Simulation summary

According to r2SCAN+D3(BJ), CuBr2 (C2/m) (+1.6% biaxial strain in the (001) plane, other dimensions held) has a calculated band gap of 0.0 eV.